First-principles data

Calculations on Cd_i⁰ in ordered Cd0.5Zn0.5Se0.5Te0.5 (space group R3m) (28-atom supercell) with HLE16 yield a theoretical widest gap near the Fermi level of 1.169 eV and a theoretical gap between filled and empty levels of 1.169 eV. Calculations on Hf1 Se4 Te1 (space group P2/m) with r2SCAN+D3(BJ) yield a volume of 26.7 Å³/atom.